Calculations on initially bare Si(111), with adatoms and rest atoms (2×2), after adsorbing 7.8 HF per nm² (1.53 nm² cell) with r2SCAN+rVV10 (remark: a rebuilt layer, which a real surface needn't reach; from a provisional projection) yield a mean ICOHP per F–Si bond, added F with 1 Si neighbours of -8.62 eV and a ⟨ICOBI⟩(F–Si), added F, CN_Si = 1 of 0.68.